Calculated properties

| Compound | Space group | Case | Theory | Result | experiment |
|---|---|---|---|---|---|
| orthorhombic Ce3CoGe3 | Imm2 | double counting: following, bands: pbesol, kelvin: 600 | PBEsol+DMFT at 600 K with no 4f levels on trivalent Ce, paramagnetic | energy gap from paramagnetic DMFT 0.0 eV; DMFT mass renormalization 1.13; γ_DMFT per f.u. 13.6 mJ/(mol K²); largest screened local moment along one axis from paramagnetic DMFT 0.23 μ_B; maximum root-mean-square z component of the instantaneous local moment in DMFT 1.35 μ_B | - |
| Na5AgO4 | C2/m | - | DFT (r2SCAN) | density 3.26 g/cm³; E_hull (compound itself excluded from the hull) -5 meV/atom; atomization energy per atom 3.15 eV/atom | - |
| AlSiTe3 | P-31m | - | r2SCAN+rVV10 | heat of formation -0.33 eV/atom | - |
| Na2SO4 | Pnma | - | DFT (r2SCAN) | magnetic moment 0.00 μB per atom | - |
| monoclinic Ba2MnO3 | C2/c | - | hybrid DFT (HSE06) | theoretical E_gap 3.17 eV | - |
| Na6(PO4)2·H2O | C2/c | - | r2SCAN+rVV10 | heat of formation -2.21 eV/atom | - |
| tetragonal Zr3Si2 | P4/mbm | - | revTPSS | heat of formation -1.00 eV/atom | formation enthalpy = -92 kcal/mol (tetragonal) |
| orthorhombic Mn3FeGe2 | Amm2 | double counting: fixed, bands: pbesol, kelvin: 600 | PBEsol+DMFT at 600 K with a fixed double counting | percentage of magnetic-ion-derived states at the poorer edge of the DMFT gap E_g, reported as 0 if E_g is zero or set by a wide band 0.00 % | - |
| orthorhombic Fe2GaAl | Pmmm | - | PBEsol+DMFT at 600 K with a fixed double counting, paramagnetic | energy gap from paramagnetic DMFT 0.0 eV; DMFT mass renormalization 4.08; γ_DMFT per f.u. 76.8 mJ/(mol K²); maximum root-mean-square z component of the instantaneous local moment in DMFT 2.15 μ_B; largest screened local moment along one axis from paramagnetic DMFT 1.54 μ_B | - |
| orthorhombic Na2Zn2Si2O7 | C2221 | - | the RPA on the volume (on PBEsol's orbitals) | V_0 (RPA) 12.44 A^3/atom | - |
| tetragonal ordered CdTe0.875S0.125 | P-42m | - | r2SCAN+rVV10 | heat of formation -0.54 eV/atom | - |
| GaAl3Sb4 | P-43m | - | r2SCAN+rVV10 | heat of formation -0.23 eV/atom | - |